Simulation summary

Crystal & Symmetry & Case & Theory & Remark & Result \\
\hline
Po1 Se3 & #229 & - & DFT (r2SCAN) & - & lattice constant a 5.917 Å \\
O5 Sr1 Ti1 V1 & #15 & neutral O vacancy (Vac$_{O}$) (site 3 of 3), 32-atom cell & DFT (r2SCAN) & - & average outward movement of the atoms coordinating the defect site 0.335 Å; maximum host-atom displacement Δr$_{max}$ 0.347 Å \\
N7 Ti3 Zr4 & #2 & neutral N vacancy (V$_{N}$) (next to 6 Zr), 28-atom cell & DFT-PBEsol & - & electronic density of states near the Fermi level (within about 0.4 eV) 0.391 states/eV per atom \\
C4 N4 Nb1 Ta6 W1 & #42 & - & PBEsol+DMFT & - & highest long-lived on-site d-electron moment in the paramagnetic (PM) phase 0.090 Bohr magnetons; max. d-shell μ$_{inst}$ 1.635 Bohr magnetons; QP mass enhancement 1.010 \\
LaMoO4 & C2/c & (010) surface, 17.2 Å film & DFT (r2SCAN) & - & ⟨d$_{NN}$⟩ 1.949 Å; height difference between the highest and lowest nuclei in the film 16.55 Å; shortest interatomic distance d$_{min}$ 1.740 Å \\
Ca3ZnAl3Ge2 & P-62m & - & optB88-vdW & - & electronic density of states near the Fermi level (within about 0.2 eV) 0.339 states/eV per atom \\
Ag2 Cl6 Pb1 Sn1 & #146 & neutral Ag antisite on the Cl site (Ag$_{Cl}$) (site 2 of 2), 30-atom cell & DFT (r2SCAN) & - & theoretical maximum gap around the Fermi energy 1.830 eV; theoretical occupied-unoccupied gap 1.830 eV \\
Hf2 Mg2 Ti1 & #139 & - & hybrid DFT (HSE06) & - & theoretical VBM–CBM gap 0.00 eV \\
tetragonal palladium sulfide & - & Cd dopant on a Pd site (Cd$_{Pd}$) (site 2 of 3), 1 in 16 & vdW-DF3-opt1 & doubtful: it includes the strain energy of another functional's geometry & substitutional energy 0.19 eV \\
Hf2 Pd1 & #227 & neutral Pd vacancy (V$_{Pd}$), 24-atom cell & DFT-PBEsol & - & electronic density of states near the Fermi level (within about 0.4 eV) 1.164 states/eV per atom \\
B2 C2 Y1 & #140 & (101) surface plane, 10.6 Å film & hybrid DFT (HSE06) & - & work function φ 2.98 eV \\
C1 Ge1 Hf1 Zr1 & #187 & neutral Zr antisite on the Hf site (Zr$_{Hf}$), 32-atom cell, from the pure elements & r2SCAN+SOC & doubtful: it includes the strain energy of another functional's geometry & defect formation energy -0.03 eV \\
Mg7 P2 Sc7 Se12 & #146 & close pair & hybrid DFT (HSE06) & doubtful: it includes the strain energy of another functional's geometry & pair interaction energy (negative = attractive) -0.023 eV \\
NpCl$_{3}$ (neptunium trichloride) & #176 & (0001) surface plane, 6.3 Å film & DFT (r2SCAN) & doubtful: it includes the strain energy of another functional's geometry & surface energy 0.39 J m-2 \\
Co2 Ge4 Hf3 & #12 & Ga dopant on a Ge site (Ga$_{Ge}$) (3-fold site), 1 in 16 & r2SCAN+rVV10 & - & spin polarisation in the vicinity of the Fermi level -8.08 %; largest atomic spin magnetic moment 0.943 Bohr magnetons \\
Hf1 P6 Y5 & #12 & S dopant on a P site (S$_{P}$) (site 1 of 2), 1 in 18 & hybrid DFT (HSE06) & doubtful: it includes the strain energy of another functional's geometry & substitutional energy -1.06 eV \\
Ag1 Mg3 Sr4 & - & film, in (110) orientation,, about 11 Å thick (on the ordered crystal's own axes), with Eu for the outermost Sr & hybrid DFT (HSE06) & - & theoretical VBM–CBM gap 0.00 eV \\
ordered K$_{0.25}$Na$_{0.75}$HS & #1 & - & GW (G0W0 from HSE06) & - & theoretical VBM–CBM gap 5.93 eV \\
ordered BiSbS$_{1.5}$Te$_{1.5}$ & #10 & two-dimensional (2D) nanosheet, 1 layer & vdW-DF-cx & - & electron affinity 5.01 eV \\
Ba1 Ga1 Pt1 & #129 & - & r2SCAN+SOC & - & electronic density of states near the Fermi level (within about 0.2 eV) 0.600 states/eV per atom \\
ordered AlP$_{0.4}$As$_{0.4}$Sb$_{0.2}$ & #160 & - & DFT-PBEsol & - & C$_{33}$ 142.2 GPa; C$_{44}$ 33.62 GPa; ν (Hill average) 0.272; calculated Vickers hardness (empirical relation) 5.863 GPa; aggregate compressional wave velocity V$_{P}$ 6.051 km/s; transverse acoustic velocity v$_{T}$ in polycrystalline form 3.388 km/s \\
Au1 In4 Pd1 & #123 & neutral Au antisite on the Pd site (Au$_{Pd}$), 24-atom cell & DFT-PBEsol & - & electronic density of states near the Fermi level (within about 0.4 eV) 0.354 states/eV per atom \\
Cs1 I3 V1 & #194 & (10$\bar{1}$0) surface plane, 13.8 Å film & hybrid DFT (HSE06) & not the ground state & electron affinity 1.67 eV \\
Br1 I2 La1 & #11 & (001) surface plane, 22.5 Å film & SOGGA & - & theoretical lowest direct bandgap 2.483 eV \\